DFT results

- alpha-quartz silicon(IV) oxide in #154, Si-site Au, charge 0, spin 1/2, about C1 symmetry, nucleus: Si with 4 O at 1.60 to 1.65 Å, 1.65 Å from the atom with the most spin: HSE06 (remark: the isotropic part lacks core polarization) ²⁹Si a<sub>iso</sub> 15.3 MHz, axial spin-dipolar term b of the ²⁹Si A-tensor (A∥ = a<sub>iso</sub> + 2b) -0.45 MHz